DFT results

- Ti3Ga on Si(111): r2SCAN interface energy 0.34 J/m²
- VZn3/GaN(0001) Schottky contact: r2SCAN with HSE06 band edges (remark: this method failed its lab check) electron barrier 0.13 eV, hole barrier 3.03 eV